When Mn at the Σ9 symmetric tilt grain boundary with [1-10] tilt axis and (114) habit plane in fcc Cu (one solute atom per 1.08 nm²) is calculated with DFT-PBEsol (remark: only its sign in r2SCAN was checked against measurements), the effect of solute on work of separation, per solute atom, Rice-Wang (positive = cohesion-enhancing, negative = embrittling), ground-state solute site on either fracture surface is 0.20 eV.
We ran DFT (r2SCAN) on Zn at the bcc Mo Σ5 (310)[001] symmetric tilt GB (one solute atom per 0.78 nm²) (remark: only its sign was checked against measurements) and found that its effect of solute on work of separation, per solute atom, Rice-Wang (positive = cohesion-enhancing, negative = embrittling), ground-state solute site on either fracture surface is -1.39 eV and its solute-induced change in work of separation, with the solute at its most stable site on either fracture surface is -0.28 J m⁻².